First-principles data

- Na2LiSc3N3Cl3 (Cm): PBEsol density 3.032 g/cm³, mean distance to the nearest neighbour 2.326 Å, lattice constant a 5.801 Å, lattice constant b 10.05 Å, lattice constant c 6.607 Å, β of the conventional cell 107.0 °
- Zr4C3N (Pm-3m): PBEsol density 6.900 g/cm³, mean distance to the nearest neighbour 2.320 Å, lattice constant a 4.639 Å, mean distance from N to its 6 nearest neighbours 2.320 Å, mean distance from C to its 6 nearest neighbours 2.320 Å
- Sn6SiGeO16 (Pmmm): LDA density 6.703 g/cm³, mean distance to the nearest neighbour 1.922 Å, lattice constant a 6.188 Å, lattice constant b 6.541 Å, lattice constant c 6.543 Å, mean distance from Ge to its 6 nearest neighbours 1.909 Å
- FeW3 (Fm-3m): PBEsol density 17.26 g/cm³, mean distance to the nearest neighbour 2.667 Å, lattice constant a 6.160 Å, mean distance from W to its 8 nearest neighbours 2.667 Å, mean distance from Fe to its 8 nearest neighbours 2.667 Å
- B4P3N (Cm): LDA density 3.150 g/cm³, mean distance to the nearest neighbour 1.767 Å, lattice constant a 11.30 Å, lattice constant b 3.020 Å, lattice constant c 5.233 Å, β of the conventional cell 117.5 °
- Al5GaN6 (C2/m): PBEsol density 4.716 g/cm³, mean distance to the nearest neighbour 2.027 Å, lattice constant a 14.98 Å, lattice constant b 2.883 Å, lattice constant c 4.993 Å, β of the conventional cell 109.5 °
- In2GaAlSb2As2 (Pmm2): LDA density 5.380 g/cm³, mean distance to the nearest neighbour 2.558 Å, lattice constant a 4.257 Å, lattice constant b 8.609 Å, lattice constant c 6.061 Å, mean distance from Sb to its 4 nearest neighbours 2.688 Å
- ScMn2S3 (Immm): PBEsol density 4.217 g/cm³, mean distance to the nearest neighbour 2.531 Å, lattice constant a 3.626 Å, lattice constant b 5.087 Å, lattice constant c 10.72 Å, mean distance from Sc to its 6 nearest neighbours 2.565 Å
- BiSbS2Br2 (Pmn2_1): PBE+D3(BJ) density 5.810 g/cm³, mean distance to the nearest neighbour 2.716 Å, lattice constant a 3.976 Å, lattice constant b 8.149 Å, lattice constant c 9.785 Å, mean distance from Sb to its 5 nearest neighbours 2.766 Å
- La12AlGaAs2 (I4/mmm): PBE density 6.692 g/cm³, mean distance to the nearest neighbour 3.448 Å, lattice constant a 6.947 Å, lattice constant c 19.67 Å, mean distance from Ga to its 12 nearest neighbours 3.496 Å, mean distance from Al to its 12 nearest neighbours 3.499 Å
- WMoSe2S2 (P3m1): PBE+D3(BJ) density 7.512 g/cm³, mean distance to the nearest neighbour 2.448 Å, lattice constant a 3.214 Å, lattice constant c 12.40 Å, mean distance from Se to its 3 nearest neighbours 2.529 Å, mean distance from S to its 3 nearest neighbours 2.408 Å
- HfSiO4 (C2): PBE density 3.798 g/cm³, mean distance to the nearest neighbour 1.757 Å, lattice constant a 9.374 Å, lattice constant b 5.190 Å, lattice constant c 9.744 Å, β of the conventional cell 93.48 °; vs experimental value: HfSiO4 (hafnon, I41/amd): density 6.976 g/cm³ (X-ray)
- SrBiSbO6 (P312): PBEsol density 6.231 g/cm³, mean distance to the nearest neighbour 2.080 Å, lattice constant a 5.439 Å, lattice constant c 5.351 Å, mean distance from Sb to its 6 nearest neighbours 2.009 Å, mean distance from Bi to its 6 nearest neighbours 2.115 Å
- TiNb3Li4 (Im-3m): PBEsol density 4.962 g/cm³, mean distance to the nearest neighbour 2.680 Å, lattice constant a 6.190 Å, mean distance from Nb to its 8 nearest neighbours 2.680 Å, mean distance from Ti to its 8 nearest neighbours 2.680 Å
- Al5Ga3N8 (P-4): PBE density 4.282 g/cm³, mean distance to the nearest neighbour 1.916 Å, lattice constant a 4.455 Å, lattice constant c 8.913 Å, mean distance from Al to its 4 nearest neighbours 1.905 Å
- Cd3ZnSe4 (Amm2): r²SCAN density 5.469 g/cm³, mean distance to the nearest neighbour 2.557 Å, lattice constant a 4.244 Å, lattice constant b 8.519 Å, lattice constant c 12.07 Å, mean distance from Se to its 4 nearest neighbours 2.609 Å
- HfZr2GeO8 (P2/m): PBEsol density 6.568 g/cm³, mean distance to the nearest neighbour 2.002 Å, lattice constant a 4.736 Å, lattice constant b 3.161 Å, lattice constant c 9.485 Å, β of the conventional cell 91.00 °
- Sr2TiSnO6 (Fm-3m): PBEsol density 5.776 g/cm³, mean distance to the nearest neighbour 2.127 Å, lattice constant a 7.955 Å, mean distance from Sr to its 12 nearest neighbours 2.813 Å
- CsK3Ag2Bi2 (Pm): PBE density 4.647 g/cm³, mean distance to the nearest neighbour 3.283 Å, lattice constant a 6.759 Å, lattice constant b 6.622 Å, lattice constant c 7.309 Å, β of the conventional cell 105.1 °
- AuZn (R-3m): PBEsol (remark: doubtful) density 13.96 g/cm³
- Ag2BrCl (P4/mmm): PBE density 5.847 g/cm³, mean distance to the nearest neighbour 2.850 Å, mean distance from Cl to its 6 nearest neighbours 2.865 Å, mean distance from Br to its 6 nearest neighbours 2.865 Å
- PdPtGeSi (Pm): PBEsol density 10.86 g/cm³, mean distance to the nearest neighbour 2.445 Å, lattice constant a 5.637 Å, lattice constant b 3.594 Å, lattice constant c 6.072 Å, β of the conventional cell 90.42 °
- Mo2As3P (Cm): PBEsol density 7.756 g/cm³, mean distance to the nearest neighbour 2.473 Å, lattice constant a 8.907 Å, lattice constant b 3.246 Å, lattice constant c 7.630 Å, β of the conventional cell 119.7 °
- SnSiGe2O8 (P2/m): PBE density 5.827 g/cm³, mean distance to the nearest neighbour 1.884 Å, lattice constant a 4.475 Å, lattice constant b 2.943 Å, lattice constant c 9.088 Å, β of the conventional cell 90.24 °
- CdHg5Se3S3 (Pm): PBE density 7.012 g/cm³, mean distance to the nearest neighbour 2.623 Å, lattice constant a 7.491 Å, lattice constant b 4.325 Å, lattice constant c 10.59 Å, β of the conventional cell 90.09 °
- Sr2ZrNbO6 (Fm-3m): PBEsol density 5.608 g/cm³, mean distance to the nearest neighbour 2.182 Å, lattice constant a 8.140 Å, mean distance from Nb to its 6 nearest neighbours 1.998 Å, mean distance from Zr to its 6 nearest neighbours 2.071 Å
- H16AsP3F4 (Cm): PBE+D3(BJ) density 0.769 g/cm³, mean distance to the nearest neighbour 1.290 Å, lattice constant a 21.50 Å, lattice constant b 5.832 Å, lattice constant c 10.13 Å, β of the conventional cell 117.9 °
- SbAsTa2O8 (P1): PBEsol density 7.302 g/cm³, mean distance to the nearest neighbour 1.912 Å, lattice constant a 5.166 Å, lattice constant b 5.531 Å, lattice constant c 5.532 Å, mean distance from As to its 3 nearest neighbours 1.850 Å
- SnPb5C2Ge4 (C2): PBEsol density 7.736 g/cm³, mean distance to the nearest neighbour 2.507 Å, lattice constant a 5.889 Å, lattice constant b 18.18 Å, lattice constant c 5.893 Å, β of the conventional cell 90.85 °
- Al3GaN4 (Pm): PBE density 3.931 g/cm³, mean distance to the nearest neighbour 1.908 Å, lattice constant a 5.082 Å, lattice constant b 3.150 Å, lattice constant c 5.454 Å, β of the conventional cell 90.04 °
- AlGaP2 (Cm): r²SCAN density 3.173 g/cm³, mean distance to the nearest neighbour 2.299 Å, lattice constant a 13.11 Å, lattice constant b 3.853 Å, lattice constant c 10.99 Å, β of the conventional cell 116.2 °
- Sn2S3Te (Pmc2_1): PBE+D3(BJ) density 5.098 g/cm³, mean distance to the nearest neighbour 2.645 Å, lattice constant a 3.741 Å, lattice constant b 6.540 Å, lattice constant c 12.28 Å, mean distance from Te to its 3 nearest neighbours 2.903 Å